Computed values

Q: What does DFT (PBE) give for Ga4Pt4YLa (P4mm) ((001)-plane biaxial strain: +1%) (remark: doubtful)?
A: The Fermi-level density of states is 0.632 states/eV per atom.

Task: estimate the DFT (PBE) result for Al2YLaO6 (I-42m) ((001)-plane biaxial strain: -2%).
Answer: calculated electronic band gap 3.49 eV

Task: estimate the DFT (PBEsol) result for Cu2NiAg (R-3m).
Answer: density of states within about 0.2 eV of the Fermi energy 0.541 states/eV per atom, mean magnitude of the group velocity on the Fermi surface 5.397 10⁵ m/s, Drude ħω_p (rms average over x, y and z) 6.118 eV, in-plane Drude plasma frequency 6.268 eV, intraband plasma frequency ωp (E ∥ c) 5.806 eV and ρ0λ averaged over transport directions 8.179 10⁻¹⁶ Ω m²

Task: estimate the DFT (PBEsol) result for In2CuPS2 (I-4m2) (at 3 gigapascals).
Answer: unit-cell parameter a 3.968 Å, unit cell dimension c 16.35 Å, mass per unit volume 5.009 g/cc, nearest-neighbor distance averaged over all atoms 2.376 Å, shortest bond length from In to its first coordination sphere 2.476 Å and longest In bond length in the first coordination shell 2.485 Å